clean, distorted cubic TaN(100) surface, surface Ta atom (bonded to 5 N, and to Si of the adsorbate; 0.6 Å below the adsorbate-free surface's top heavy atom) beside reacted SiH2Cl2 (split into ClH2Si (on Ta) and Cl (on Ta)), coverage 0.65 per nm² by r²SCAN+rVV10 (remark: the thin slab distorts; the surface is metastable, as it has a lower form; other products may be lower) -> shortest Ta-N bond distance 2.21 Å, maximum Ta–N bond length 2.31 Å, substrate–adsorbate bond distance d(Ta–Si) 2.63 Å